Computed values

With HSE06, we obtain for CaSnS₂ (space group P4/nmm) (started as Pmn21) an energy relative to the P21/m structure of 0.00 meV/atom.